{"compound": "LaAg2Al10", "space_group": "#69", "method": "r2SCAN", "G [GPa]": 39.2, "Young's modulus [GPa]": 102, "Poisson coefficient": 0.30, "density ρ [g cm⁻³]": 4.45, "bulk modulus under hydrostatic loading [GPa]": 85.5, "universal anisotropic index": 0.26}
{"compound": "NiPt2Sn4", "space_group": "#166", "method": "r2SCAN", "G [GPa]": 43.7, "Young's modulus [GPa]": 117, "Poisson coefficient": 0.34, "density ρ [g cm⁻³]": 10.8, "bulk modulus under hydrostatic loading [GPa]": 119, "universal anisotropic index": 0.39}
{"compound": "L12 Pd3Ag", "method": "r2SCAN", "G [GPa]": 48.7, "Young's modulus [GPa]": 133, "Poisson coefficient": 0.36, "density ρ [g cm⁻³]": 11.5, "bulk modulus under hydrostatic loading [GPa]": 158, "universal anisotropic index": 1.3}
{"compound": "La2PdAl3", "space_group": "#194", "method": "r2SCAN", "G [GPa]": 38.9, "Young's modulus [GPa]": 100, "Poisson coefficient": 0.29, "density ρ [g cm⁻³]": 5.98, "bulk modulus under hydrostatic loading [GPa]": 77.7, "universal anisotropic index": 0.17}
{"compound": "YRhPd2B", "space_group": "#123", "method": "r2SCAN", "G [GPa]": 25.1, "Young's modulus [GPa]": 71.8, "Poisson coefficient": 0.43, "density ρ [g cm⁻³]": 9.01, "bulk modulus under hydrostatic loading [GPa]": 167, "universal anisotropic index": 4.9}
{"compound": "MnSbSe2I", "space_group": "#12", "method": "r²SCAN+rVV10", "G [GPa]": 22.7, "Young's modulus [GPa]": 56.1, "Poisson coefficient": 0.24, "density ρ [g cm⁻³]": 5.69, "bulk modulus under hydrostatic loading [GPa]": 34.4, "universal anisotropic index": 0.50}
{"compound": "ordered Sr3As0.5P1.5", "space_group": "#14", "method": "r²SCAN+rVV10", "G [GPa]": 16.5, "Young's modulus [GPa]": 42.3, "Poisson coefficient": 0.28, "density ρ [g cm⁻³]": 3.43, "bulk modulus under hydrostatic loading [GPa]": 31.3, "universal anisotropic index": 0.50}
{"compound": "β-MgPd3", "space_group": "Pm-3m", "method": "r2SCAN", "G [GPa]": 40.6, "Young's modulus [GPa]": 111, "Poisson coefficient": 0.37, "density ρ [g cm⁻³]": 9.39, "bulk modulus under hydrostatic loading [GPa]": 143, "universal anisotropic index": 2.1}
{"compound": "LaNiPdSnSb", "space_group": "#129", "method": "r2SCAN", "G [GPa]": 40.9, "Young's modulus [GPa]": 108, "Poisson coefficient": 0.33, "density ρ [g cm⁻³]": 8.52, "bulk modulus under hydrostatic loading [GPa]": 103, "universal anisotropic index": 0.22}
{"compound": "LaGeI", "space_group": "P-3m1", "method": "r²SCAN+rVV10", "G [GPa]": 11.3, "Young's modulus [GPa]": 29.8, "Poisson coefficient": 0.32, "density ρ [g cm⁻³]": 5.78, "bulk modulus under hydrostatic loading [GPa]": 26.2, "universal anisotropic index": 1.6}
{"compound": "Sr2InTaO6", "space_group": "#12", "method": "r2SCAN", "G [GPa]": 71.9, "Young's modulus [GPa]": 188, "Poisson coefficient": 0.31, "density ρ [g cm⁻³]": 7.00, "bulk modulus under hydrostatic loading [GPa]": 161, "universal anisotropic index": 0.24}
{"compound": "AgNbF6", "space_group": "R-3", "method": "r2SCAN", "G [GPa]": 5.3, "Young's modulus [GPa]": 13.8, "Poisson coefficient": 0.30, "density ρ [g cm⁻³]": 4.07, "bulk modulus under hydrostatic loading [GPa]": 10.9, "universal anisotropic index": 9.9}
{"compound": "LaAgAl4Ge2", "space_group": "#166", "method": "r2SCAN", "G [GPa]": 47.7, "Young's modulus [GPa]": 120, "Poisson coefficient": 0.26, "density ρ [g cm⁻³]": 4.96, "bulk modulus under hydrostatic loading [GPa]": 81.9, "universal anisotropic index": 0.39}
{"compound": "Sr2YAlCr2O7", "space_group": "#46", "method": "r²SCAN+U", "G [GPa]": 69.3, "Young's modulus [GPa]": 173, "Poisson coefficient": 0.25, "density ρ [g cm⁻³]": 4.95, "bulk modulus under hydrostatic loading [GPa]": 109, "universal anisotropic index": 0.42}
{"compound": "ZrFe2SiC", "space_group": "#63", "method": "r2SCAN", "G [GPa]": 86.1, "Young's modulus [GPa]": 222, "Poisson coefficient": 0.29, "density ρ [g cm⁻³]": 6.44, "bulk modulus under hydrostatic loading [GPa]": 178, "universal anisotropic index": 0.31}
{"compound": "Sr2CuIn3", "space_group": "Cm", "method": "r2SCAN", "G [GPa]": 23.9, "Young's modulus [GPa]": 60.5, "Poisson coefficient": 0.26, "density ρ [g cm⁻³]": 5.88, "bulk modulus under hydrostatic loading [GPa]": 42.2, "universal anisotropic index": 0.45}
{"compound": "Ta2BAs", "space_group": "P63/mmc", "method": "r2SCAN", "G [GPa]": 148, "Young's modulus [GPa]": 361, "Poisson coefficient": 0.22, "density ρ [g cm⁻³]": 12.6, "bulk modulus under hydrostatic loading [GPa]": 215, "universal anisotropic index": 0.41}
{"compound": "Y2ScZn2", "space_group": "#127", "method": "r2SCAN", "G [GPa]": 30.4, "Young's modulus [GPa]": 78.5, "Poisson coefficient": 0.29, "density ρ [g cm⁻³]": 4.94, "bulk modulus under hydrostatic loading [GPa]": 63.4, "universal anisotropic index": 0.45}
{"compound": "YScCr2Si2C", "space_group": "#8", "method": "r2SCAN", "G [GPa]": 77.9, "Young's modulus [GPa]": 189, "Poisson coefficient": 0.21, "density ρ [g cm⁻³]": 4.63, "bulk modulus under hydrostatic loading [GPa]": 108, "universal anisotropic index": 0.37}
{"compound": "Ca2CoPdN", "space_group": "P4/mmm", "method": "r2SCAN", "G [GPa]": 44.7, "Young's modulus [GPa]": 114, "Poisson coefficient": 0.27, "density ρ [g cm⁻³]": 4.89, "bulk modulus under hydrostatic loading [GPa]": 79.5, "universal anisotropic index": 1.3}
{"compound": "NbIr2Pt", "space_group": "#123", "method": "r2SCAN", "G [GPa]": 176, "Young's modulus [GPa]": 445, "Poisson coefficient": 0.27, "density ρ [g cm⁻³]": 18.5, "bulk modulus under hydrostatic loading [GPa]": 317, "universal anisotropic index": 0.19}
{"compound": "C18H20Cl6N2O2Pt", "space_group": "#2", "method": "r²SCAN+rVV10", "G [GPa]": 5.1, "Young's modulus [GPa]": 13.7, "Poisson coefficient": 0.34, "density ρ [g cm⁻³]": 2.15, "bulk modulus under hydrostatic loading [GPa]": 12.8, "universal anisotropic index": 4.1}
{"compound": "LaIr2SnGe", "space_group": "#129", "method": "r2SCAN", "G [GPa]": 39.9, "Young's modulus [GPa]": 110, "Poisson coefficient": 0.37, "density ρ [g cm⁻³]": 11.6, "bulk modulus under hydrostatic loading [GPa]": 146, "universal anisotropic index": 0.26}
{"compound": "SrBiO3", "space_group": "C2/c", "method": "r2SCAN", "G [GPa]": 50.9, "Young's modulus [GPa]": 133, "Poisson coefficient": 0.31, "density ρ [g cm⁻³]": 7.33, "bulk modulus under hydrostatic loading [GPa]": 116, "universal anisotropic index": 0.17}